When TiBr4 adsorbed on a full inhibitor layer of aniline (bound by aniline → C6H6N* + ½ H2; 1.9 per nm²) on Ru (0001), bare (cell footprint 1.57 nm²) is calculated with r²SCAN+rVV10, the minimum Br(molecule)–Ru(surface) distance is 2.60 Å, the shortest Ti–N distance between the molecule and an inhibitor (Ti in the molecule, N in the inhibitor) is 2.15 Å, the Ti height of the precursor above the pristine layer's top heavy atom is 1.9 Å and the net Bader charge of the adsorbed molecule is -0.28 e.